First-principles data

At the rev-vdW-DF2//r2SCAN+rVV10 level, tetrakis(dimethylamido)zirconium adsorbed on a full inhibitor layer of bis(dimethylamino)dimethylsilane (bound by SiMe2(NMe2)2 + H* → SiC4H12N* + C2H7N; 2.1 per nm²) on amorphous SiO2 surface with an OH density of 4.1 nm⁻² (supercell area of 1.45 nm²) (remark: not checked against measurements; one patch of a glass that a learned potential made; the slab has a lower form) shows a molecular adsorption energy, E(surface + molecule) − E(surface) − E(molecule) of -0.64 eV.